Crystal; Space group; Theory; net magnetization [μ_B/atom]; experiment
Cs3NpF6; C2/m, #12; r²SCAN; 0.40; -
Y6CoSn2; Imm2, #44; r²SCAN; 0.24; -
CsCeTeCl2; Cmcm, #63; r2SCAN+rVV10; 0.00; -
Tl2AgCrS4; C2/c, #15; r2SCAN+rVV10; 0.12; -
CePu2O4; Fd-3m, #227; r2SCAN+U; 1.71; -
Ti3Au4Al2; P-3m1, #164; r²SCAN; 0.22; -
FeRh4CuIn2; P4/mmm, #123; r²SCAN; 0.61; -
HgPuBr6; C2/m, #12; r2SCAN+rVV10; 0.50; -
ScHfCoSi2; C2/m; r²SCAN; 0.11; -
CaCu3O4; Cmmm; r2SCAN+U; 0.00; -
Sr2CoTiO6; P4/mmm; r2SCAN+U; 0.30; -
CeVOTe2; C2/m, #12; r²SCAN; 0.63; -
ScFeRh4Al2; P4/mmm; r²SCAN; 0.00; -
RbLa9Ir4O24; I4/m, #87; r²SCAN; 0.00; -
Fe3PtN; Pm-3m; r²SCAN; 1.75; saturation moment per atom = 1.55 μB
MnNi3Zn4; Immm, #71; r²SCAN; 0.57; -
stannite-type CFTSe; -; r²SCAN; 0.00; -
Zr6Fe5Co; Immm, #71; r²SCAN; 0.00; -
Mo2Ni3Ir4; C2/m; r²SCAN; 0.05; -
neptunium triiodide; Cmcm, #63; r2SCAN+rVV10; 0.00; -
RhPt3; P4/mmm, #123; r²SCAN; 0.51; -
BaGd2NiO5; Immm, #71; r2SCAN+U; 0.00; -
Gd3AsSe2; Immm, #71; r²SCAN; 0.00; -
SnWF5; C2/c, #15; r2SCAN+U; 0.00; -